DFT results

PBEsol ΔSCF on r2SCAN+rVV10 geometries gives a Cl atom (bonded to B; accepting an H bond from O; one of 2 alike) of intact adsorbed BCl3 on hydroxylated m-HfO2(001) slab with 7.6 bridge-bonded OH per nm² of surface (at a coverage of 0.95/nm²) (remark: not checked against measurements) an E_B(Cl 2p3/2) − E_B(Cl 2p3/2, Cl bonded to B in BCl3 gas) of -2.55 eV.